Computed values

Within SevenNet-l3i5 (machine-learned potential), neutral antisite Sr on the Ca sublattice in Sr2CaWN4 [Pmn2_1] (32-site supercell, all Δμ = 0 relative to the elemental phases) is found to have a formation energy of 0.23 eV.
Within r2SCAN+SOC, a neutral La vacancy in La2Pd3Zn6 [P31m] (33-site supercell, all Δμ = 0 relative to the elemental phases) (remark: doubtful: it includes the strain energy of another functional's geometry) is found to have a formation energy of 3.61 eV.
Within MS-PBEl, a neutral Ir-on-Hf antisite in HfIr2In [I4/mmm] (32-atom cell, from the pure elements) (remark: doubtful: it includes the strain energy of another functional's geometry) is found to have a formation energy of 3.51 eV.
Neutral antisite Hf on the Rh sublattice in HfRhP [P31m] (27-site supercell, all Δμ = 0 relative to the elemental phases) was studied in r2SCAN+SOC, where its formation energy equals 1.42 eV.
The neutral Te self-interstitial in RbTe [Pbam] (tellurium-rich, 32 atoms/cell) was studied in HSE06 (remark: doubtful: it includes the strain energy of another functional's geometry), where its formation energy equals 1.28 eV.
Within PET-OMat-S (machine-learned potential), a neutral Fe vacancy in Ti2FeCoSb2 [P-4m2] (24-site supercell, all Δμ = 0 relative to the elemental phases) is found to have a formation energy of 0.74 eV.
Within PET-OMat-S (machine-learned potential), a neutral Se vacancy (site 2 of 2) in ordered PbSe0.5Te0.5 [C2/m] (36-site supercell, all Δμ = 0 relative to the elemental phases) is found to have a formation energy of 2.13 eV.
Neutral antisite Cu on the Ag sublattice in CaAgCu4 [F-43m] (24-site supercell, all Δμ = 0 relative to the elemental phases) was studied in HSE06 (remark: doubtful: it includes the strain energy of another functional's geometry), where its formation energy equals 0.34 eV.